{"formula": "rock-salt RbBr", "case": "Schottky pair of positive- and negative-ion vacancies", "xc": "RPA+ on HSE06's orbitals", "formation energy with the defects far apart and fully ionised [eV]": 2.30}
{"formula": "bixbyite Y₂O₃", "case": "neutral O-site vacancy, q = 0", "xc": "DFT-r2SCAN", "remark": "this method missed its lab check", "E_f relative to half a free O₂ molecule [eV]": 7.02}